Simulation summary

DFT-PBEsol gives Sr2Rh4CuSb3 in P-4m2 an E_form of -0.59 eV/atom.

DFT-PBEsol predicts that CsCl-type AgLa has an E_form of -0.23 eV/atom.